Simulation summary

GaAl4N5 [I-4] by r2SCAN meta-GGA (remark: doubtful) → conduction-band effective mass 0.38 m_e
CaCu3Si2Ge2O12 [C2/m] by GGA-PBEsol (remark: doubtful) → conduction-band effective mass 6.39 m_e
AlInGa3P5 [Cm] by GGA-PBEsol (remark: doubtful) → conduction-band effective mass 0.36 m_e
Cd2SnGeP3As [P1] by r2SCAN meta-GGA → conduction-band effective mass 0.06 m_e
InGeTe3 [P-31m] by HSE06+D3(BJ) → conduction-band effective mass 0.38 m_e
Sn2HfSiO6 [R3] by r2SCAN meta-GGA → conduction-band effective mass 0.97 m_e
Lu2S2Te [Immm] by rev-vdW-DF2 → conduction-band effective mass 0.52 m_e
InGaS3 [Cmc21], nanosheet, 2 layers thick by LAK → conduction-band effective mass 0.35 m_e
Ba2Cu2Cd2S5 [C2/m] by r2SCAN+SOC → conduction-band effective mass 0.27 m_e
BeZn3SeTe3 [Cm] by PBEsol+D3(BJ)+U → conduction-band effective mass 0.15 m_e
Cu2HgSiTeS3 [Cm] by GGA-PBEsol (remark: doubtful: the gap is so narrow that the bands may be inverted) → conduction-band effective mass 0.11 m_e
Al4B2N2AsP3 [P1] by r2SCAN meta-GGA (remark: doubtful) → conduction-band effective mass 0.39 m_e